First-principles data

Within PBEsol on HSE06 geometries, Cr(i)-In(Si) in Si (charge 0, spin 5/2, about C3v symmetry, nucleus: Si with 4 Si at 2.35 to 2.36 Å, 4.52 Å from the atom with the most spin, mean of 3 alike) is found to have a net spin on the atom (in its Voronoi cell) of 0.011 electrons.
Ti(Hf)-Ca(Hf) in monoclinic HfO2 (P2_1/c) (charge -1, spin 1/2, about C1 symmetry, nucleus: Hf with 7 O at 2.04 to 2.21 Å, 2.17 Å from the atom with the most spin) was studied in r2SCAN on HSE06 geometries (remark: this charge is never the stable one), where its net spin on the atom (in its Voronoi cell) equals -0.006 electrons.
Within r2SCAN on HSE06 geometries, Nb on Zr's site next to a vacancy of O in monoclinic ZrO2 (P21/c) (charge 0, spin 1/2, on the O site with 4 Zr at a mean 2.21 Å, about C1 symmetry, nucleus: Zr with 7 O at 2.05 to 2.27 Å, 3.57 Å from the atom with the most spin) is found to have a net spin on the atom (in its Voronoi cell) of 0.004 electrons.
N on C's site next to Ti on Si's site in 4H-SiC (P63mc) (4H polytype, charge 0, spin 1/2, on the hexagonal site of C and the quasi-cubic site of Si, about Cs symmetry, nucleus: Si with 4 C at 1.85 to 1.91 Å, 3.22 Å from the atom with the most spin, mean of 2 alike) was studied in r2SCAN on HSE06 geometries, where its net spin on the atom (in its Voronoi cell) equals 0.007 electrons.
Ga(As)-B(Ga) in GaAs (charge +1, spin 1/2, about Cs symmetry, nucleus: Ga with 1 B at 2.09 Å and 2 Ga at 2.57 Å, part of the defect and with the most spin) was studied in PBEsol on HSE06 geometries (remark: probably depends on the cell's size), where its net spin on the atom (in its Voronoi cell) equals 0.180 electrons.
Within r2SCAN on HSE06 geometries, B on C's site next to Mg on C's site in C (Fd-3m) (charge +1, spin 1, about C3v symmetry, nucleus: C with 4 C at 1.53 to 1.54 Å, 2.35 Å from the atom with the most spin, mean of 6 alike) is found to have a net spin on the atom (in its Voronoi cell) of 0.037 electrons.